First-principles data

PET-OMAD-S (machine-learned potential) gives ScTe (space group P-6m2, No. 187) an elastic constant C44 of 56.49 GPa, a Poisson's ratio (Hill average) of 0.217, a longitudinal speed of sound in a polycrystal of 4.759 km/s, a transverse speed of sound in a polycrystal of 2.862 km/s and an elastic Debye temperature of 325.2 K.
rVV10 gives SbNO (space group Cc, No. 9) a volume of 19.9 Å³/atom.
r2SCAN+D3(BJ) gives HgNO2 (space group P2_1/c, No. 14) a lowest optical phonon at the zone centre (negative if imaginary) of 29.67 cm⁻¹.
r2SCAN predicts that Cr2InB2 (space group Cmmm, No. 65) (+4.5% uniaxial deformation along [010], cell otherwise fixed) (remark: without LO-TO splitting) has a highest zone-center phonon frequency of 890 cm-1.